First-principles data

| formula | space group | method | result |
|---|---|---|---|
| Cs2LiTlBi2 | Ibam | r2SCAN+rVV10 | quadrupole coupling size (Li) 0.057 MHz; highest NQR line (Li) 0.029 MHz; field gradient Vzz (Tl) 7.49 ×10²¹ V/m²; field gradient's asymmetry (Tl) 0.16; field gradient Vzz (Bi) -63.2 ×10²¹ V/m²; field gradient's asymmetry (Bi) 0.19 |
| Cs2MoCl6 | Fm-3m | r2SCAN+U+rVV10 | quadrupole coupling size (Mo) 8.34 MHz; highest NQR line (Mo) 2.50 MHz; field gradient Vzz (Cl) 11.4 ×10²¹ V/m²; field gradient's asymmetry (Cl) 0.36; quadrupole coupling size (Cl) 22.5 MHz; highest NQR line (Cl) 11.5 MHz |